Q: What does r2SCAN give for SrIrGe2 [Cmcm]?
A: The formation energy from the elements is -0.66 eV/atom.

Task: estimate the r2SCAN result for Au2Zn3Al [Cmcm].
Answer: formation energy from the elements -0.17 eV/atom

Q: What does r2SCAN give for Sr<sub>3</sub>InGa<sub>3</sub> [C2/m, monoclinic]?
A: The formation energy from the elements is -0.52 eV/atom.

Task: estimate the r2SCAN result for Gd<sub>6</sub>OsO<sub>12</sub> [R-3, rhombohedral].
Answer: formation energy from the elements -3.22 eV/atom

Q: What does r2SCAN+rVV10 give for KIn<sub>4</sub>Br<sub>5</sub> [I4/m, tetragonal]?
A: The formation energy from the elements is -0.93 eV/atom.

Q: What does r2SCAN give for LaTi<sub>2</sub>Ir<sub>2</sub> [I4/mmm, tetragonal]?
A: The formation energy from the elements is -0.88 eV/atom.

Task: estimate the r2SCAN+rVV10 result for CsCdPuTe<sub>3</sub> [Cmcm, orthorhombic].
Answer: formation energy from the elements -1.19 eV/atom

Q: What does r2SCAN give for Pd<sub>3</sub>Pt<sub>4</sub>Sb [I4/mmm, tetragonal]?
A: The formation energy from the elements is -0.16 eV/atom.

Q: What does r2SCAN+rVV10 give for C10H6Cl3NO2S [P-1]?
A: The formation energy from the elements is -0.16 eV/atom.

Q: What does r2SCAN give for PbCuTe<sub>2</sub>O<sub>7</sub> [Pbcm, orthorhombic]?
A: The formation energy from the elements is -1.10 eV/atom.

Task: estimate the r2SCAN result for MnCoZnGa [I-42m, tetragonal].
Answer: formation energy from the elements -0.12 eV/atom

Task: estimate the r2SCAN+U+rVV10 result for Cs<sub>6</sub>Mn<sub>3</sub>Cl<sub>14</sub> [P3, trigonal].
Answer: formation energy from the elements -1.85 eV/atom

Task: estimate the r2SCAN result for Pd<sub>2</sub>Ag<sub>2</sub>Ga<sub>7</sub> [C2/m, monoclinic].
Answer: formation energy from the elements -0.17 eV/atom

Q: What does r2SCAN give for MgHf<sub>2</sub>ZrRh<sub>4</sub> [R-3m, rhombohedral]?
A: The formation energy from the elements is -0.87 eV/atom.

Q: What does r2SCAN give for ScTi2Ta [P4/mmm]?
A: The formation energy from the elements is 0.10 eV/atom.

Q: What does r2SCAN give for MgAgAu<sub>2</sub>Zn<sub>2</sub> [P-3m1, trigonal]?
A: The formation energy from the elements is -0.32 eV/atom.

Task: estimate the r2SCAN result for ZrGa3Al2 [Cmmm].
Answer: formation energy from the elements -0.24 eV/atom

Task: estimate the r2SCAN result for CaAlSnH [P3m1].
Answer: formation energy from the elements -0.45 eV/atom

Task: estimate the r2SCAN+U result for CoVO<sub>4</sub> [Cmcm, orthorhombic].
Answer: formation energy from the elements -1.81 eV/atom

Q: What does r2SCAN+rVV10 give for C<sub>16</sub>H<sub>19</sub>I<sub>3</sub>N<sub>2</sub> [C2/m, monoclinic]?
A: The formation energy from the elements is -0.06 eV/atom.

Task: estimate the r2SCAN result for Ca<sub>5</sub>LaIn<sub>4</sub> [P4/mmm, tetragonal].
Answer: formation energy from the elements -0.44 eV/atom

Q: What does r2SCAN give for MgTi<sub>2</sub>FeIr<sub>2</sub>Al<sub>2</sub> [P-4m2, tetragonal]?
A: The formation energy from the elements is -0.71 eV/atom.

Q: What does r2SCAN give for Y8CP3Se3 [R-3m]?
A: The formation energy from the elements is -1.68 eV/atom.

Q: What does r2SCAN+rVV10 give for ZrSnSe<sub>4</sub> [P2/m, monoclinic]?
A: The formation energy from the elements is -0.94 eV/atom.